Calculated properties

Calculations on a (010)-oriented surface of NaLiS2 [C2/m] (4.6 Å thick) with PBE (remark: doubtful: it includes the strain energy of another functional's geometry) yield a surface formation energy of 0.31 J/m^2.